Simulation summary

Calculations on Au2CdSiSe4 [I-42m] with hybrid DFT (HSE06) yield a calculated band gap E_g of 0.4 eV. When unstrained BP (adamantine, F-43m) is measured, the band gap is 2.0 eV (300 K). Calculations on wurtzite BP [P63mc] (-3.6% uniaxial strain along [0001]) with hybrid DFT (HSE06) yield a calculated band gap E_g of 1.8 eV. Calculations on CsZn4BiAs2 [P4/mmm] (-1% uniaxial strain along [001]) with TASK yield a calculated band gap E_g of 0.3 eV. With LDA (VWN), we obtain for NaMgAs [F-43m] a calculated band gap E_g of 0.8 eV.